DFT results

## Cu3Co4Ni5 in Pmm2
EAM (force field) results
lowest optical phonon at the zone centre (negative if imaginary): 103.9 cm⁻¹

## V-Mn-Fe-Ga compound VMnFeGa in F-43m, cubic
PET-OMat-S (machine-learned potential) results
lowest optical phonon at the zone centre (negative if imaginary): 203.6 cm⁻¹

## niobium chromium aluminum carbide (NbCr3Al2C2) in P3m1, trigonal
PBEsol results
lowest optical phonon at the zone centre (negative if imaginary): 96.07 cm⁻¹

## Li2CN2 in I4/mmm, tetragonal, -0.5% biaxial strain in the (001) plane
PBEsol results
lowest optical phonon at the zone centre (negative if imaginary): 287.9 cm⁻¹
mean electronic relative permittivity: 2.768
long-wavelength refractive index (mean over directions): 1.664
birefringence (extraordinary less ordinary index): 0.455

## Na3NbS2Se2 in Cmm2
PET-OMat-S (machine-learned potential) results
lowest optical phonon at the zone centre (negative if imaginary): 39.88 cm⁻¹

## magnesium silver hydride (Mg2AgH5) in Cmcm, orthorhombic
PBEsol results
lowest optical phonon at the zone centre (negative if imaginary): -628.4 cm⁻¹

## Mn-V-Co-Ni compound MnVCo3Ni3 in Amm2, orthorhombic
PET-OMat-S (machine-learned potential) results
lowest optical phonon at the zone centre (negative if imaginary): 150.6 cm⁻¹

## Rh-Cu-Ir compound RhCu5Ir3 in Imm2, orthorhombic
MACE-MPA-0 (machine-learned potential) results
lowest optical phonon at the zone centre (negative if imaginary): 87.86 cm⁻¹

## CdHg5S2Te4 in P3m1, trigonal
Stillinger-Weber (force field) results
lowest optical phonon at the zone centre (negative if imaginary): 20.44 cm⁻¹

## Hg2PoTe in P4/mmm, tetragonal, +3% uniaxial strain along [110], other dimensions held
PBEsol results
lowest optical phonon at the zone centre (negative if imaginary): 14.91 cm⁻¹

## Sr-Pd-Ag compound Sr2Pd2Ag in Immm, orthorhombic
PBEsol results
lowest optical phonon at the zone centre (negative if imaginary): 71.30 cm⁻¹

## Mn-Fe compound Mn5Fe3 in Cmmm, orthorhombic
r2SCAN results
remark: doubtful
lowest optical phonon at the zone centre (negative if imaginary): 101.3 cm⁻¹